compound; symmetry; functional; remark; E_form [eV per atom]; observed
AuCuSn2; P-6m2; LDA; doubtful: it includes the strain energy of another functional's geometry; -0.11; -
3R-tungsten disulfide; R3m; PBE+D3(BJ); -; -0.96; WS2 (P63/mmc): formation enthalpy -259.41 kJ/mol (298 K)
GaHfP₂F; P-6m2; PET-MAD-S 1.6 (machine-learned potential); -; -1.12; -
MgCd₄ZnS₆; P3m1; PET-MAD-S 1.6 (machine-learned potential); -; -0.99; -
BaSrTi₂O₆ (BST50); P4/mmm; WC; doubtful: it includes the strain energy of another functional's geometry; -3.23; -
Ga₂PSb; P-4m2; PBE+D3; -; -0.24; -
HfZrTa₂O₈; Pm; SevenNet-0 (machine-learned potential); -; -2.95; -
NbMnFe₄; P-6m2; PET-OMat-S (machine-learned potential); -; -0.02; -
HgCd₂S₃; P6₃mc; RPBE; -; -0.64; -
BeMnFeNi; P1; PBE; -; -0.01; -
Ti₂Nb₂VN₅; I4mm; BLYP; -; -1.44; -
wurtzite LiBr; P63mc; SevenNet-0+D3(BJ) (machine-learned potential); -; -1.74; LiBr (cubic, Fm-3m): formation enthalpy -350 kJ/mol
Y₃NiC₄; Immm; PBE; -; -0.24; -
TmEr4Ni2Sn; I4/mcm; PBE; -; -0.47; -
Li₂Ga₅; P4/mbm; MS2; doubtful: it includes the strain energy of another functional's geometry; -0.18; -
CoNi₂TiAl₄; Pmmm; PBEsol; -; -0.47; -